Computed values

DFT-r2SCAN predicts that CaAu<sub>11</sub>In [C2/m] has a computed VBM–CBM gap of 0.0 eV.
DFT-HSE06 gives InGa4Te7 [Pmn21] a computed VBM–CBM gap of 0.5 eV.
DFT-HSE06 predicts that C<sub>5</sub>H<sub>9</sub>NO<sub>6</sub>P<sub>2</sub>S [P-1] has a computed VBM–CBM gap of 4.8 eV.
DFT-r2SCAN gives glaserite-type K<sub>3</sub>YbV<sub>2</sub>O<sub>8</sub> a computed VBM–CBM gap of 1.0 eV.